Calculated properties

- L12 Pd3Y (space group Pm-3m), wavelength: 633, thickness: 10: PBE, from the optical spectrum plasma energy of the free electrons 4.54 eV
- As2RbRh2 (space group I4/mmm): r2SCAN+rVV10, from the optical spectrum plasma energy of the free electrons 3.37 eV
- AlSc2Si2 (space group P4/mbm): r2SCAN, from the optical spectrum plasma energy of the free electrons 3.36 eV
- Th2RhAu (space group P21/m), wavelength: 633, thickness: 10: r2SCAN, from the optical spectrum plasma energy of the free electrons 4.10 eV
- LiPd2Sn (space group Fm-3m): r2SCAN, from the optical spectrum plasma energy of the free electrons 7.63 eV
- Rh3Te4 (space group C2/m): r2SCAN, from the optical spectrum plasma energy of the free electrons 3.60 eV
- C14 Be2Mo: r2SCAN, from the optical spectrum plasma energy of the free electrons 3.81 eV
- B4HfW2 (space group Immm), wavelength: 450, thickness: 10: PBEsol, from the optical spectrum plasma energy of the free electrons 5.82 eV
- GeNiPt2 (space group I4/mcm), wavelength: 633, thickness: 10: PBE, from the optical spectrum plasma energy of the free electrons 1.67 eV
- Ca2Pd (space group I4/mmm), wavelength: 633, thickness: 10: PBEsol, from the optical spectrum plasma energy of the free electrons 4.03 eV
- GeMgPdZn (space group F-43m): r2SCAN, from the optical spectrum plasma energy of the free electrons 4.82 eV
- KSe4Th (space group Cmmm), wavelength: 633, thickness: 10: PBEsol, from the optical spectrum plasma energy of the free electrons 4.90 eV
- HgPbSr (space group P63/mmc): r2SCAN, from the optical spectrum plasma energy of the free electrons 2.06 eV
- ordered AuGa0.5Al1.5 (space group I-42d): r2SCAN, from the optical spectrum plasma energy of the free electrons 7.52 eV
- SrZn2 (space group Imma), wavelength: 633, thickness: 10: PBEsol, from the optical spectrum plasma energy of the free electrons 3.78 eV
- Rh4GeP (space group P4/mmm), wavelength: 960, thickness: 10: r2SCAN, from the optical spectrum plasma energy of the free electrons 6.87 eV
- In2Te (space group P-3m1): r2SCAN+rVV10, from the optical spectrum plasma energy of the free electrons 3.40 eV
- SbTl (space group Fm-3m), wavelength: 633, thickness: 10: r2SCAN, from the optical spectrum plasma energy of the free electrons 8.68 eV
- CuKTe2 (space group I4/mmm): r2SCAN+rVV10, from the optical spectrum plasma energy of the free electrons 5.05 eV
- AcAs2Ni2 (space group I4/mmm): r2SCAN, from the optical spectrum plasma energy of the free electrons 4.40 eV
- P3Rh6ScSi (space group P-6): r2SCAN, from the optical spectrum plasma energy of the free electrons 2.26 eV
- Al2RuTc (space group Fm-3m), wavelength: 633, thickness: 10: PBEsol, from the optical spectrum plasma energy of the free electrons 8.00 eV
- AsGaK (space group P4/nmm): r2SCAN, from the optical spectrum plasma energy of the free electrons 4.71 eV
- Cu2K2PTe (space group Pmmn): r2SCAN+rVV10, from the optical spectrum plasma energy of the free electrons 3.36 eV